First-principles data

Within r2SCAN+rVV10, from the optical spectrum, Hf2B3Cl in P-3m1, no. 164 is found to have a Drude plasma frequency of 3.51 eV. Within r2SCAN, from the optical spectrum, SrZn2Al2 in I4/mmm is found to have a Drude plasma frequency of 6.02 eV. Within r2SCAN+rVV10, from the optical spectrum, ZrSnTe in P4/nmm (wavelength: 633, thickness: 10) is found to have a Drude plasma frequency of 2.31 eV. PtAlSi in F-43m, no. 216 (wavelength: 633, thickness: 10) was studied in PBEsol, from the optical spectrum, where its Drude plasma frequency equals 7.11 eV. CaB3C3 in P-62m, no. 189 was studied in r2SCAN+rVV10, from the optical spectrum, where its Drude plasma frequency equals 4.50 eV. CaInSe2 in P4/nmm (wavelength: 633, thickness: 10) was studied in PBEsol, from the optical spectrum, where its Drude plasma frequency equals 4.27 eV. RuPtBe2 in Fm-3m was studied in r2SCAN, from the optical spectrum, where its Drude plasma frequency equals 7.92 eV. LiMo6S8 in R-3 (wavelength: 555, thickness: 200) was studied in PBEsol, from the optical spectrum, where its Drude plasma frequency equals 1.79 eV. Within r2SCAN+rVV10, from the optical spectrum, Hg2NbS2 in Cmc21, no. 36 is found to have a Drude plasma frequency of 3.48 eV. Within r2SCAN, from the optical spectrum, LiPdSn4 in I4/mcm, no. 140 is found to have a Drude plasma frequency of 5.31 eV. Within PBEsol, from the optical spectrum, BaCu2As2 in I4/mmm, no. 139 (wavelength: 555, thickness: 10) is found to have a Drude plasma frequency of 4.08 eV. Within r2SCAN+rVV10, from the optical spectrum, Pt3C2O2 in P-31m is found to have a Drude plasma frequency of 5.01 eV. TlCu2Se2 in I4/mmm, no. 139 was studied in r2SCAN+rVV10, from the optical spectrum, where its Drude plasma frequency equals 3.16 eV. Within r2SCAN, from the optical spectrum, Li2PtSi in P42/mmc is found to have a Drude plasma frequency of 4.84 eV. Within r2SCAN, from the optical spectrum, Li4Mg2Pd3Si3 in P3m1, no. 156 is found to have a Drude plasma frequency of 6.40 eV. Mg6PdAl2 in P-62m, no. 189 (wavelength: 532, thickness: 10) was studied in PBE, from the optical spectrum, where its Drude plasma frequency equals 5.16 eV. Sr2PtSiC6 in P-6m2, no. 187 (wavelength: 633, thickness: 10) was studied in PBEsol, from the optical spectrum, where its Drude plasma frequency equals 4.12 eV. niobium gallium carbide MAX phase was studied in r2SCAN, from the optical spectrum, where its Drude plasma frequency equals 4.57 eV. Within r2SCAN+rVV10, from the optical spectrum, ThSbTe in P4/nmm, no. 129 is found to have a Drude plasma frequency of 4.22 eV. Ca4Ga3Si5 in Pmm2, no. 25 was studied in r2SCAN, from the optical spectrum, where its Drude plasma frequency equals 4.10 eV. YPt2Al2 in I4/mmm (wavelength: 633, thickness: 10) was studied in PBE, from the optical spectrum, where its Drude plasma frequency equals 6.02 eV. Within r2SCAN+rVV10, from the optical spectrum, Ca3ZrN4 in I4/mmm, no. 139 is found to have a Drude plasma frequency of 2.64 eV. TiTeS in P3m1, no. 156 was studied in r2SCAN+D4, from the optical spectrum, where its Drude plasma frequency equals 1.57 eV. ordered Mg0.5Zn0.5P in P4/mmm, no. 123 (wavelength: 532, thickness: 10) was studied in PBEsol, from the optical spectrum, where its Drude plasma frequency equals 6.74 eV.